First-principles data

| Compound | Symmetry | Case | Theory | Remark | Result |
|---|---|---|---|---|---|
| Ta$_3$In$_2$Se$_6$(10$\bar{1}$1) surface | R32, #155 | slab thickness = 10.1 Å | GGA-PBEsol | - | mean distance to the nearest neighbour 2.615 Å; distance between the film's outermost nuclei 9.509 Å; shortest distance between two atoms 2.453 Å |
| NiAg$_8$(1 1 0) surface | I4/mmm, #139 | slab thickness = 6.0 Å | HSE06 hybrid DFT | - | work function 4.09 eV |
| Ag$_4$Zn$_3$ | P6/mmm, #191 | substitutional Au on the Ag site (14-fold site), 6.25% Au-doped | r2SCAN meta-GGA | doubtful: the cells may differ in a second way, such as a distortion that only some of them made, so their differences needn't come from the stated change | density of states within about 0.4 eV of the Fermi level 0.296 states/eV per atom |
| Co$_2$AlSi$_2$ | P$\bar{3}$m1, #164 | - | GGA-PBEsol | - | density of states within about 0.4 eV of the Fermi level 0.331 states/eV per atom |
| CsScS$_2$(11$\bar{2}$0) surface | P6$_3$/mmc, #194 | slab thickness = 5.7 Å | GGA-PBEsol | - | electron affinity 2.46 eV |
| LaCoN$_3$(1 0 0) surface | P$\bar{1}$, #2 | slab thickness = 4.0 Å | HSE06 hybrid DFT | - | calculated smallest direct gap 1.760 eV |
| IrCu3 | P4/nmm | - | GGA-PBEsol | - | elastic constant C33 211.8 GPa; elastic constant C44 125.0 GPa; Poisson's ratio (Hill average) 0.306; longitudinal speed of sound in a polycrystal 4.947 km/s; transverse speed of sound in a polycrystal 2.614 km/s; elastic Debye temperature 378.2 K |
| Cs$_2$SnCl$_4$Br$_2$(1 0 0) surface | I4/mmm, #139 | slab thickness = 11.3 Å | HSEsol | - | ionization potential 7.75 eV |
| Sc5Si2Sb | Fmmm | Ti substituting for Sc (9-fold site), 1 in 20 | HSE03 | - | density of states within about 0.4 eV of the Fermi level 0.686 states/eV per atom; spin polarisation near the Fermi level 31.53 %; net spin moment of the cell 9.138 μB; largest spin moment on one atom 1.230 μB |
| RhAu$_4$(1 0 1) surface | I4/m, #87 | slab thickness = 10.2 Å | r2SCAN+SOC | - | work function 5.31 eV |
| Cs$_2$SiH$_6$ | P$\bar{3}$m1, #164 | neutral vacancy on the Si sublattice, 54-atom simulation cell | MGGAC | - | calculated widest gap near the Fermi level 2.812 eV; calculated gap between filled and empty levels 2.812 eV |
| ScTi$_2$Ga$_4$ | I4/mmm, #139 | - | BEEF-vdW | - | density of states within about 0.2 eV of the Fermi level 0.808 states/eV per atom |